Simulation summary

According to DFT (r2SCAN), SrGeSeO6 (space group P-31c) has a distance between the nearest selenium and oxygen atoms of 1.81 angstrom, a distance between the nearest germanium and oxygen atoms of 1.89 angstrom and a distance between the nearest strontium and oxygen atoms of 2.52 angstrom.
According to DFT (r2SCAN), Rb6Au2O (space group P21/c) has a distance between the nearest rubidium and oxygen atoms of 2.71 angstrom and a distance between the nearest rubidium and gold atoms of 3.45 angstrom.
At the r2SCAN+U level, KMn8O16 (space group P-1) shows a distance between the nearest manganese and oxygen atoms of 1.88 angstrom and a distance between the nearest potassium and oxygen atoms of 2.87 angstrom.
At the DFT (r2SCAN) level, CaMgPuN3 (space group P21/m) shows a distance between the nearest plutonium and nitrogen atoms of 2.14 angstrom, a distance between the nearest magnesium and nitrogen atoms of 2.28 angstrom and a distance between the nearest calcium and nitrogen atoms of 2.37 angstrom.
According to r2SCAN+rVV10, Cs6CdS4 (space group P63mc, No. 186) has a distance between the nearest cadmium and sulfur atoms of 2.60 angstrom and a distance between the nearest cesium and sulfur atoms of 3.39 angstrom.
At the r2SCAN+rVV10 level, La4GaSeS2 (space group P2/m) shows a distance between the nearest lanthanum and sulfur atoms of 2.97 angstrom, a distance between the nearest lanthanum and gallium atoms of 3.03 angstrom and a distance between the nearest lanthanum and selenium atoms of 3.06 angstrom.
At the DFT (r2SCAN) level, Mg4Ga3 (space group P-3, No. 147) shows a minimum Ga–Ga interatomic distance of 2.56 angstrom and a distance between the nearest magnesium and gallium atoms of 2.78 angstrom.
At the DFT (r2SCAN) level, Sc4GeAs2P (space group P2/m, No. 10) shows a distance between the nearest scandium and phosphorus atoms of 2.69 angstrom, a distance between the nearest scandium and arsenic atoms of 2.70 angstrom and a distance between the nearest scandium and germanium atoms of 2.74 angstrom.